Ba4Tl3InSb4 in Cm | r2SCAN+D4 (remark: doubtful: it includes the strain energy of another functional's geometry) | formation energy per atom: -0.83 eV/atom
KVBrCl5 in Imm2 | DFT (PBEsol) | formation energy per atom: -1.26 eV/atom
Sr2Cu2HfSe5 in C2/m | rVV10 (remark: doubtful: it includes the strain energy of another functional's geometry) | formation energy per atom: -1.22 eV/atom
Ca3MgF8 in Immm | DFT (PBEsol) | formation energy per atom: -3.78 eV/atom
Ca2CoPt3 in C2/m | TM | formation energy per atom: -0.63 eV/atom
In2SnI4 in C2/m | DFT (PBEsol) | formation energy per atom: -0.59 eV/atom
ordered Sn0.4375Ge0.5625 in P3m1 | PET-OMAD-S (machine-learned potential) | formation energy per atom: 0.06 eV/atom
BaAg2SiSe4 in I-42m | r2SCAN+D3(BJ) | formation energy per atom: -0.92 eV/atom